DFT results

crystal, space group, system, measured, functional, remark, calculated band gap [eV]
CdZnCaTeO6, "R3, #146", -, -, HSE06, -, 3.6
AlRhFeHf, -, "(110)-oriented slab, thickness: approx. 9 Å", -, HSE12, -, 0.0
Ag4ZnIn2, C2/m, "(100) surface, 11.9 Å film", -, HSE12s, -, 0.0
α-PbO2-type magnesium difluoride(010) surface, -, film thickness 8.3 Å, bulk MgF2 (P42/mnm): band gap 12.0 eV, GW (G₀W₀@PBEsol), doubtful, 11.3
VZnAgO4, -, "(100)-oriented slab, thickness ≈ 8 Å, Se substituted for the outermost O", -, PBEsol, -, 1.4
La3Ag2Al4, -, "(001) film, about 8 Å thick (on the ordered crystal's own axes), with Mg for the outermost Al", -, HSE06, -, 0.0
AlRhHf(010) surface, "Pnma, #62", film thickness 8.5 Å, -, r2SCAN+SOC, -, 0.0
ScCoGe, P-62m, "(10-10) surface, 5.5 Å film", -, HSE12s, -, 0.0
VMo2Se5Te, "Cm, #8", -, -, HSE06+D3(BJ), doubtful, 0.5
inverse perovskite Sr3GeO(100) surface, "Pnma, #62", film thickness 3.5 Å, -, HSE06, -, 0.3
ordered Cu2CdSiTe1.5S2.5, "Pm, #6", -, -, HSE12s, -, 1.2
TaHf3Se4Te4, "Cm, #8", "nanosheet, number of layers: 1", -, MS1, -, 0.0